Simulation summary

- AuPdIn (space group P63/mmc, No. 194), on the lattice of AuCuIn: PBEsol density of states within about 0.2 eV of the Fermi energy 0.314 states/eV per atom
- SiSBr2 (space group C2/m): PET-OMat-S (machine-learned potential) (remark: doubtful: it includes the strain energy of another functional's geometry) ΔHf -0.13 eV atom⁻¹
- Ru2NiSi6 (space group I4/mmm, No. 139): PET-OMat-S (machine-learned potential) shear modulus (VRH average) 30.42 GPa, VRH-averaged elastic modulus E 85.97 GPa, elastic stiffness c11 192.5 GPa, elastic stiffness c12 141.4 GPa, elastic stiffness c13 154.7 GPa, elastic stiffness c33 194.9 GPa
- ScInN2 (space group C2/m): LDA electron band mass 0.42 m_e
- LiPbCoF6 (space group P321): PBE+U ΔHf -2.62 eV atom⁻¹
- InTiO3 (space group Pm-3m, No. 221): MACE-MPA-0 (machine-learned potential) ΔHf -2.20 eV atom⁻¹
- Cr3Fe3Sn2 (space group P-6m2): PBE ΔHf 0.19 eV atom⁻¹
- lead monoxide (PbO), 2D slab: LDA calculated E_gap 2.73 eV
- Mg2Zn3O5 (space group Cm, No. 8), -2.4% biaxial strain in the (001) plane: PBEsol (remark: doubtful) hole effective mass (harmonic mean over directions) 0.710 m_e
- WS3 (space group Pm-3m): PBEsol crystal density 4.662 g/cm3, mean nearest-neighbor separation 2.319 angstrom, length of lattice vector a 4.638 angstrom, shortest interatomic distance involving W 2.319 angstrom
- MgHg3Zn2S6 (space group P3m1, No. 156), -2.25% uniaxial strain along [0001]: PBEsol ΔE vs. the undeformed cell 2.915 meV/atom, uniaxial tensile stress (negative in compression) -1.742 GPa
- BaSrZrTiO6 (space group F-43m, No. 216), -2% biaxial strain in the (001) plane: r2SCAN ΔE vs. the undeformed cell 13.75 meV/atom, direction-averaged in-plane stress σip (positive for tension) -8.242 GPa